Calculated properties

- rutile vanadium(IV) oxide(110) surface (#136), 6.4 Å thin film: PBEsol+SOC theoretical band gap 0.00 eV [lab value: bulk VO2 (monoclinic): band gap 0.7 eV (semiconducting phase below 68 C)]
- ordered GaP₀.₅Sb₀.₅(110) surface (#122), 4.1 Å thin film: HISS theoretical band gap 2.32 eV
- Ag₃Cu₂Al₃(11-20) surface (#160), 5.7 Å thin film: HSE06 hybrid DFT theoretical band gap 0.00 eV
- GaAl₂BP₄(11-20) surface (#156), 9.2 Å thin film: r2SCAN meta-GGA theoretical band gap 1.35 eV
- La₂RhPdGe₄(110) surface (#38), 6.2 Å thin film: optB88-vdW theoretical band gap 0.00 eV
- CaRhSi(100) surface (#129), 6.1 Å thin film: DFT (PBEsol) theoretical band gap 0.00 eV
- Sr₅V₄O₁₅ (#164): r2SCANh theoretical band gap 2.46 eV
- CuGeP₂, (110)-oriented film, thickness ≈ 8 Å, indices referred to the ordered cell, As substituted for the outermost P: r2SCAN meta-GGA theoretical band gap 0.00 eV
- RhNi₄Al₅(101) surface (#123), 8.5 Å thin film: SG4 theoretical band gap 0.00 eV
- Ir2Co3Ag (P3m1): HSE06 hybrid DFT theoretical band gap 0.00 eV
- YRh₂B₂C(100) surface (#139), 7.5 Å thin film: HSEsol theoretical band gap 0.00 eV
- barium metatantalate(010) surface (#12), 7.8 Å thin film: SG4 theoretical band gap 3.75 eV [lab value: bulk BaTa2O6 (orthorhombic): band gap 4.1 eV]
- Mn₂CoZn, (110)-oriented film, film thickness ~8 Å: HSE06 hybrid DFT theoretical band gap 0.00 eV
- Nb₂MnPd(110) surface (#123), 4.1 Å thin film: HSE03 theoretical band gap 0.00 eV
- Nb₄VSn₂(10-11) surface (#166), 8.0 Å thin film: HSE06 hybrid DFT theoretical band gap 0.00 eV
- As₂S₂Se (#14), atomically thin sheet, 1 layer thick: DFT-LDA theoretical band gap 1.95 eV [lab value: bulk As2S2Se (amorphous): optical gap 2.1 eV]
- ditantalum carbide (#62): AM05 theoretical band gap 0.00 eV [lab value: Ta2C (hexagonal): band gap 0 eV (metallic, no gap)]
- Cd4Hg2MgZnTe8 (P1): vdW-DF3-opt1 theoretical band gap 0.35 eV
- Zr₄AsN₂S(11-20) surface (#187), 8.4 Å thin film: HSE06 hybrid DFT theoretical band gap 0.00 eV
- Co2Pt2Cu3 (C2/m): HSE06 hybrid DFT theoretical band gap 0.00 eV
- LaBiO₂Te(100) surface (#107), 6.1 Å thin film: BEEF-vdW theoretical band gap 0.22 eV
- ZrSnTe₄(110) surface (#74), 11.2 Å thin film: HSE06 hybrid DFT theoretical band gap 0.50 eV
- BaCuGa₃(100) surface (#107), 8.8 Å thin film: HSE06 hybrid DFT theoretical band gap 0.00 eV
- ordered Ge₀.₂₅Si₀.₇₅(100) surface (#59), 5.8-Å-thick slab passivated with hydrogen: HSE06 hybrid DFT theoretical band gap 2.14 eV